First-principles data

Compound  Space group  System  Method  Calculated smallest direct gap [eV]
Cs2Sr2PAs  P4mm  -2.25% biaxial strain in the (001) plane, other dimensions held  rMS-RPBEl  1.778